At the HSE06 hybrid DFT level, rhombohedral magnesium mercury oxide (MgHgO2) (#166) shows a magnetic moment of 0.00 μ_B/atom.
According to DFT (PBEsol), monoclinic titanium oxide (TiO2) (#12) has a magnetic moment of 0.00 μ_B/atom.
At the r2SCAN meta-GGA level, tetragonal Hf-Ta-Nb compound HfTa2Nb4 (#139) shows a magnetic moment of 0.00 μ_B/atom.
According to HSE06 hybrid DFT, rhombohedral zinc beryllium selenide (ZnBe3Se4) (#160) has a magnetic moment of 0.00 μ_B/atom.
According to r²SCAN+rVV10, monoclinic Ba16GeO17 (#11) has a magnetic moment of 0.00 μ_B/atom.
At the r2SCAN meta-GGA level, tetragonal GaScTeO6 (#102) shows a magnetic moment of 0.00 μ_B/atom.
According to r²SCAN+rVV10, orthorhombic yttrium bismuth telluride (Y3Bi2Te) (#71) has a magnetic moment of 0.00 μ_B/atom.
At the r²SCAN+U level, rhombohedral TiB2O5 (#160) shows a magnetic moment of 0.00 μ_B/atom.